Formula, System, Method, Remark, "q (E_VBM ≤ EF ≤ E_CBM, In0.5Ga0.5As) [e]"
Si on As's site with added H near the interface of Al2O3 on As-terminated In0.5Ga0.5As(001), "3.8 Å inside the In0.5Ga0.5As from interface 1, where its top As-terminated (001) surface meets Al2O3", HISS, one site in one model; shallow levels aren't counted, 0.00